Task: estimate the EV93 result for a Sn atom occupying a vanadium lattice site (Sn(V)) in triclinic BiMnO5V (P-1, no. 2) (on 1 of 4 sublattice sites).
Answer: net spin moment of the cell 1.004 μB and largest spin moment on one atom 4.451 μB

Q: What does MACE-MPA-0 (machine-learned potential) give for trigonal Cl6CsMnV (P312, no. 149)?
A: The volume is 32.5 Å³ per atom.

Task: estimate the HSE06 result for Si substituting for Al (site 1 of 2) in RhNiAl2 (P4/mmm) (1 in 12).
Answer: density of states within about 0.4 eV of the Fermi level 0.376 states/eV per atom

Task: estimate the rVV10 result for an Au atom occupying a Ga lattice site (Au(Ga)) (site 1 of 2) in hexagonal gallium sesquisulfide (P61, no. 169) (on 1 of 12 sublattice sites) (remark: doubtful: it includes the strain energy of another functional's geometry).
Answer: substitution energy 2.87 eV

Q: What does PET-MAD-S 1.6 (machine-learned potential) give for orthorhombic Au3CuIn (Pmmn, no. 59)?
A: The formation energy is -0.07 eV per atom.

Task: estimate the vdW-DF result for a neutral missing Zr atom (v(Zr)) in tetragonal NbZn6Zr (P4/mmm, no. 123) (32-atom simulation cell).
Answer: density of states within about 0.4 eV of the Fermi level 0.601 states/eV per atom

Q: What does PBEsol give for an Al atom occupying a Si lattice site (Al(Si)) (next to 1 Ir, 4 Ni and 4 Pd) in tetragonal IrNi2PdSi2 (P4mm, no. 99) (on 1 of 8 sublattice sites)?
A: The substitution energy is 0.62 eV.

Q: What does HSE06 give for the (110) orthorhombic B2NP surface (Pmc21, no. 26) (10.0 Å thick)?
A: The ionization potential is 5.65 eV.